Simulation summary

Crystal & Case & Theory & Remark & lg(k$_{rev}$/s⁻¹) at 300 °C, site-normalised, unit coverages \\
\hline
reaction cyclo[C(CH2)CCHCHCH]* → cyclo[C(CH)CCHCHCH]* + H* on Si-terminated PtSi(011) (axes b < a < c) precovered with 15.8 Si per nm² & 1.58 nm² cell & harmonic transition-state theory on RPBE//rev-vdW-DF2 & the surface itself rearranges; the layer rearranges into a lower form than its reference; an adsorbed state may be short-lived; the layer rearranges into a higher form than its reference, and a lower one may exist; the search may have missed a lower arrangement of the layer & 3.3 \\